First-principles data

Compound  Space group  System  experiment  Functional  Remark  Result
trigonal PtPd₂Ag₃  P3̄m1  -  -  GGA-PBEsol  -  density of states within about 0.4 eV of the Fermi level 0.674 states/eV per atom
hexagonal LaPd₂Al₃  P6/mmm  -  -  BEEF-vdW  -  density of states within about 0.4 eV of the Fermi level 0.487 states/eV per atom
tetragonal Zr₂Pd₉Zn  P4/mmm  -  -  r²SCAN  -  density of states within about 0.4 eV of the Fermi level 0.473 states/eV per atom
trigonal PdNi₃GeSi  P3m1  palladium-site zinc, 1 out of 6  -  GGA-PBEsol  -  density of states within about 0.4 eV of the Fermi level 0.489 states/eV per atom
rhombohedral Sc₈Si₃Te₄Se  R3̄m  -  -  r²SCAN+D3(BJ)-ATM  -  density of states within about 0.4 eV of the Fermi level 0.331 states/eV per atom
TaSnSe2  P-6m2  Sb substituting for Sn, 1 in 9  -  r²SCAN  -  density of states within about 0.4 eV of the Fermi level 0.351 states/eV per atom
Ac4CoCl5  C2/m  -  -  r²SCAN+rVV10  -  density of states within about 0.4 eV of the Fermi level 0.379 states/eV per atom
hexagonal YIr₆Ge₃Si  P6̄m2  neutral interstitial iridium, supercell of 33 atoms  -  optB88-vdW  -  density of states within about 0.4 eV of the Fermi level 0.378 states/eV per atom
V10Si6C  P-31m  W substituting for V (site 3 of 3), 1 in 20  -  r²SCAN  -  density of states within about 0.4 eV of the Fermi level 0.657 states/eV per atom
cubic MnCo₂Ge  Fm3̄m  -  ordered moment = 3.6 μB (L21, for Mn)  DFT-LDA  -  density of states within about 0.4 eV of the Fermi level 0.495 states/eV per atom; spin polarisation near the Fermi level 29.22 %; largest spin moment on one atom 2.910 μB
cubic BaFeO₃  Pm3̄m  iron-site copper, 1 out of 7  -  r²SCAN  doubtful: the cells may differ in a second way, such as a distortion that only some of them made, so their differences needn't come from the stated change  density of states within about 0.4 eV of the Fermi level 0.123 states/eV per atom; spin polarisation near the Fermi level 50.03 %; largest spin moment on one atom 2.983 μB
tetragonal Ti₂ZnAl  P4/mmm  -  -  r²SCAN  -  density of states within about 0.4 eV of the Fermi level 0.878 states/eV per atom
monoclinic PdNi₂Se₂  C2/m  nickel-site aluminum, 1 out of 16  -  GGA-PBEsol  -  density of states within about 0.4 eV of the Fermi level 0.700 states/eV per atom
cubic MnCo₂Sn  Fm3̄m  -  ordered moment = 3.6 μB (L2_1, for Mn)  DFT-LDA  -  density of states within about 0.4 eV of the Fermi level 0.536 states/eV per atom; spin polarisation near the Fermi level 32.68 %; largest spin moment on one atom 3.035 μB
tetragonal Ca₂Au₃InAl₄  P4̄m2  neutral indium antisite on the gold site (5-fold site), supercell of 30 atoms  -  r²SCAN  -  density of states within about 0.4 eV of the Fermi level 0.381 states/eV per atom
monoclinic IrBi₂O₆  Pc  -  -  r²SCAN+D3(BJ)-ATM  -  density of states within about 0.4 eV of the Fermi level 0.491 states/eV per atom